DFT results

## tetragonal ordered ZnS0.5Te0.25Se0.25 in I-4, superlattice period 1 + 1
PBEsol results
formation energy per atom: -0.65 eV atom⁻¹

## orthorhombic RuRhCo intermetallic in Pmm2
TM results
remark: doubtful: it includes the strain energy of another functional's geometry
formation energy per atom: 0.12 eV atom⁻¹

## tetragonal magnesium copper tin selenide (MgCu2SnSe4) in P-42m
SCAN+rVV10 results
remark: doubtful: it includes the strain energy of another functional's geometry
formation energy per atom: -0.55 eV atom⁻¹

## orthorhombic BaCaPb intermetallic in Pnma
PBEsol+D3 results
remark: doubtful: it includes the strain energy of another functional's geometry
formation energy per atom: -0.71 eV atom⁻¹

## CrB-type VB in Cmcm
r2SCAN results
formation energy per atom: -0.91 eV atom⁻¹
measured: formation enthalpy -138.49 kJ/mol (298 K)

## tetragonal strontium magnesium zinc nitride (Sr2MgZnN) in P4/mmm
r2SCAN results
formation energy per atom: -0.38 eV atom⁻¹

## rhombohedral Ir3Rh3Sn2 intermetallic in R-3m, superlattice period 1 + 1
r2SCAN results
formation energy per atom: -0.10 eV atom⁻¹

## trigonal YCu3AsP in P-3m1, superlattice period 2 + 2
WC results
remark: doubtful: it includes the strain energy of another functional's geometry
formation energy per atom: -0.56 eV atom⁻¹